Computed values

Ni7(TeO3)6Cl2 in R-3 was studied in r²SCAN+U, where its gap slope with pressure equals -10.7 meV/GPa, its computed gap slope with log volume equals 0.57 eV, its computed least direct gap slope with log volume equals 0.25 eV, its log moment slope with log volume equals 0.03 and its hydrostatic bulk modulus equals 53.1 GPa.
Bi<sub>2</sub>MnGeS<sub>6</sub> in #146 was studied in DFT-r2SCAN, where its gap slope with pressure equals -57.4 meV/GPa, its computed gap slope with log volume equals 2.98 eV, its computed least direct gap slope with log volume equals 0.65 eV, its log moment slope with log volume equals 0.22 and its hydrostatic bulk modulus equals 51.8 GPa.
Sr5V3O13 in P63/m was studied in DFT-r2SCAN, where its gap slope with pressure equals -21.2 meV/GPa, its computed gap slope with log volume equals 1.55 eV, its computed least direct gap slope with log volume equals 1.54 eV, its log moment slope with log volume equals 0.04 and its hydrostatic bulk modulus equals 73.3 GPa.
Within DFT-r2SCAN, Lu15ScO24 in C2 is found to have a gap slope with pressure of 14.6 meV/GPa, a computed gap slope with log volume of -2.40 eV, a computed least direct gap slope with log volume of -2.40 eV and a hydrostatic bulk modulus of 165 GPa.
Within r²SCAN+U, CaCr<sub>2</sub>HfO<sub>6</sub> in #146 is found to have a gap slope with pressure of 15.9 meV/GPa, a computed gap slope with log volume of -2.71 eV, a computed least direct gap slope with log volume of -2.74 eV, a log moment slope with log volume of 0.22 and a hydrostatic bulk modulus of 171 GPa.
NaBa<sub>2</sub>IO<sub>6</sub> in #225 was studied in DFT-r2SCAN, where its gap slope with pressure equals 52.1 meV/GPa, its computed gap slope with log volume equals -4.57 eV, its computed least direct gap slope with log volume equals -4.57 eV and its hydrostatic bulk modulus equals 87.7 GPa.
Bi3(O2)(PO4)3 in C2 was studied in DFT-r2SCAN, where its gap slope with pressure equals -26.0 meV/GPa, its computed gap slope with log volume equals 1.73 eV, its computed least direct gap slope with log volume equals 3.66 eV, its log moment slope with log volume equals -0.01 and its hydrostatic bulk modulus equals 66.4 GPa.
Within DFT-r2SCAN, YSbO<sub>4</sub> in #14 is found to have a gap slope with pressure of 38.3 meV/GPa, a computed gap slope with log volume of -5.93 eV, a computed least direct gap slope with log volume of -5.18 eV and a hydrostatic bulk modulus of 155 GPa.
Within DFT-r2SCAN, GaCr<sub>3</sub>HfSe<sub>8</sub> in #160 is found to have a gap slope with pressure of -1.2 meV/GPa, a computed gap slope with log volume of 0.07 eV, a computed least direct gap slope with log volume of 0.07 eV, a log moment slope with log volume of 0.41 and a hydrostatic bulk modulus of 56.2 GPa.
Within DFT-r2SCAN, BaGa<sub>2</sub>Sb<sub>2</sub>O<sub>7</sub> in #155 is found to have a gap slope with pressure of -42.3 meV/GPa, a computed gap slope with log volume of 2.33 eV, a computed least direct gap slope with log volume of 1.14 eV and a hydrostatic bulk modulus of 55.0 GPa.
Within DFT-r2SCAN, Pr<sub>2</sub>O<sub>3</sub> in #206 (remark: 4f levels left out) is found to have a gap slope with pressure of 24.2 meV/GPa, a computed gap slope with log volume of -3.11 eV, a computed least direct gap slope with log volume of -3.04 eV and a hydrostatic bulk modulus of 128 GPa.
Within r²SCAN+rVV10, SnP2O6F2 in P-3 is found to have a gap slope with pressure of 62.3 meV/GPa, a computed gap slope with log volume of -1.70 eV, a computed least direct gap slope with log volume of -1.43 eV and a hydrostatic bulk modulus of 27.2 GPa.
NaAgHfCl<sub>6</sub> in #163 was studied in r²SCAN+rVV10, where its gap slope with pressure equals -33.9 meV/GPa, its computed gap slope with log volume equals 0.82 eV, its computed least direct gap slope with log volume equals 0.91 eV and its hydrostatic bulk modulus equals 24.3 GPa.
C18H10BrFNNiS10 in P1 was studied in r²SCAN+rVV10, where its gap slope with pressure equals -34.6 meV/GPa, its computed gap slope with log volume equals 0.39 eV, its computed least direct gap slope with log volume equals 0.29 eV and its hydrostatic bulk modulus equals 11.2 GPa.
Ba2ZrVO6 in I4/mmm was studied in r²SCAN+U, where its gap slope with pressure equals -18.0 meV/GPa, its computed gap slope with log volume equals 2.97 eV, its computed least direct gap slope with log volume equals 2.97 eV, its log moment slope with log volume equals 0.65 and its hydrostatic bulk modulus equals 166 GPa.
Within r²SCAN+rVV10, C8H8BiCl3N4 in P-1 is found to have a gap slope with pressure of -124 meV/GPa, a computed gap slope with log volume of 1.75 eV, a computed least direct gap slope with log volume of 1.69 eV and a hydrostatic bulk modulus of 14.2 GPa.